Computed values

## N at the bcc W Σ5 (210)[001] symmetric tilt GB, one segregated atom for every 0.90 nm² of boundary
r²SCAN results
remark: not checked against measurements
energy change on moving the solute from an interstitial site in bulk W to its most stable site on either fracture surface: -4.13 eV